Calculated properties

hexagonal MoW₂Se₂S₄ in #187, molybdenum-site niobium, under the most favorable growth conditions for the defect / r2SCAN+rVV10 with HSE06 band edges / formation energy for EF in the middle of the band gap 0.22 eV
thortveitite-type scandium disilicate, scandium interstitial, under the most favorable growth conditions for the defect / r2SCAN with HSE06 band edges (remark: further charges may be stable) / formation energy for EF in the middle of the band gap 1.37 eV
triclinic Li₂W₂O₇ (lithium ditungstate) in #2, lithium-site iron, Wyckoff position 2i (0.14, 0.5, 0.77), at the chemical potential limit that most favours the defect / r2SCAN with HSE06 band edges (remark: further charges may be stable) / formation energy for EF in the middle of the band gap -0.40 eV
BaGeTeO6 in P312, K on Ba's site, in the growth that favours it most / r2SCAN with HSE06 band edges / formation energy for EF in the middle of the band gap 0.61 eV